Calculated properties

## Zr6GaZn (No. 187)
HSE06 results
calculated E_gap: 0.00 eV